Simulation summary

With r2SCAN+rVV10, we obtain for the band of the rock of CH3 bonded to C (the 2nd highest in wavenumber of 3 such; 2 modes per cell) at the reacting site after the step N-H* + Hf(NEtMe)4 → N-Hf(NEtMe)3* + HNEtMe on β-Si3N4(0001) surface terminated with 6.0 NH2 and 6.0 NH per nm² (1.5 nm² cell) (remark: the product may have lower forms) a participation of the named motion in the band of 25 %.
With r2SCAN+rVV10, we obtain for the band of the bend of OH bonded to Si (mixed with the Si-O stretch of OH bonded to Si; motion of the slab's own bonds; 2 modes per cell) at the reacting site after the step O-Hf(C5H5)(NMe2)2* → O-HfH(C5H5)(NMe2)* + MeN=CH2 (earlier: HfCp(NMe2)3 binds at O-H and loses NMe2 as HNMe2) on hydroxylated (101) face of α-cristobalite SiO2 with 4.9 OH nm⁻² present as single silanols (1.6 nm² cell) (remark: the product may have lower forms) a participation of the named motion in the band of 46 %.
Calculations on the band of the rock of SiH2 bonded to Ge and Si (mixed with the rock of SiH3 bonded to Si; motion of the slab's own bonds; one mode per cell) at the reacting site after the step Si2H6(g) → Si2H5* + H* (at the two atoms of one dimer (bare Si and bare Ge)) on otherwise hydrogen-saturated 2×1 silicon (001) surface (2.4 nm² cell) with r2SCAN+rVV10 (remark: the product may have lower forms; less sure, as it couples to atoms that were held) yield a participation of the named motion in the band of 40 %.